crystal, space group, system, functional, result
strontium calcium manganese oxide SrCaMnO4, "I4mm, #107", -, r2SCAN meta-GGA, density 4.83 g/cm³; energy above competing phases 18 meV/atom; cohesive energy 5.42 eV/atom
BaZrTeO6, "P-31c, #163", -, HSE06 hybrid DFT, calculated least direct gap 4.64 eV
intermetallic Zr3In, "Pm-3m, #221", -, r2SCAN meta-GGA, bulk modulus 100 GPa
intermetallic HgBi2, "P-3m1, #164", -, r2SCAN+rVV10, volume 32.2 Å³ per atom
Cu2HfSe3, C2/m, -, r2SCAN meta-GGA, electronic permittivity by r2SCAN 9.62
copper cadmium indium sulfide CuCd2InS4, "I-42m, #121", -, HSE06 hybrid DFT, calculated band gap 1.46 eV
AgZnGaTe3, Cm, -, HSE06 hybrid DFT, calculated least direct gap 0.98 eV; calculated band gap with spin-orbit coupling 0.83 eV
Ag2Ga2SeS3, "C2, #5", -, HSE06 hybrid DFT, calculated least direct gap 2.03 eV
intermetallic Ta2TcOs, "Fm-3m, #225", -, r2SCAN meta-GGA, formation energy -0.48 eV per atom
silver titanium nitride AgTi15N8, "Cm, #8", no spin, r2SCAN meta-GGA, formation energy -1.29 eV per atom
terbium rhodium antimonide Tb4Rh7Sb6, "Im-3m, #229", -, r2SCAN+rVV10, shear modulus 64 GPa; Young's modulus 165 GPa
TbPd5In2, I4/mmm, -, r2SCAN meta-GGA, bulk modulus 135 GPa
La3Cu28GeO48, Cm, -, r2SCAN+U, largest atomic moment 0.86 μB; magnetisation 0.02 T
Sc2InHf2N3, P63/mmc, -, r2SCAN meta-GGA, calculated band gap 0.00 eV
cesium sodium sulfide CsNaS, "P4/nmm, #129", -, r2SCAN+rVV10, elongation of the equilibrium shape 1; flatness of the equilibrium shape 1.83; share of the equilibrium shape on its main form of face 42 %; mean surface energy of the equilibrium shape 0.35 J/m²; formation energy of a 5 nm particle -1.236 eV per atom; sphericity of the equilibrium shape 0.88
thulium gallium sulfide Tm4GaS3, "I4/mmm, #139", -, r2SCAN+rVV10, bulk modulus 94 GPa
PbCu2HgSeS3, "Cm, #8", -, r2SCAN meta-GGA, net magnetic moment 0.00 μB per atom
lanthanum tin oxide La3SnO2, "I4/mmm, #139", (105) facet, r2SCAN meta-GGA, work function 2.29 eV
CdZnSn2Sb4, I-4, interstitial C, "r2SCAN+rVV10, against HSE06's band edges", "defect's donor level, below the conduction-band bottom 0.26 eV; defect's deepest level, from the nearer band edge 0.09 eV"
gadolinium cobalt boride GdCo3B2, "P6/mmm, #191", (11-22) facet, r2SCAN meta-GGA, work function 3.75 eV
intermetallic HfPtZn, "Cmcm, #63", (010) facet, r2SCAN meta-GGA, surface energy 1.74 J/m²
intermetallic NbSn, "P6_3/mmc, #194", -, r2SCAN meta-GGA, volume 23.1 Å³ per atom
YGaN2, Pna21, -, HSE06 hybrid DFT, volume 14.3 Å³ per atom
barium bismuth oxide BaBi2O4, "C2/m, #12", -, "G₀W₀@r2SCAN, before the exciton", "calculated band gap by G0W0, before the exciton 4.18 eV"